DFT results

| formula | space group | system | functional | remark | energy of the highest transition state relative to the substitutional impurity [eV] |
|---|---|---|---|---|---|
| Hf | P63/mmc | Fe migration by the interstitial mechanism | r2SCAN | this method missed its lab check | 1.22 |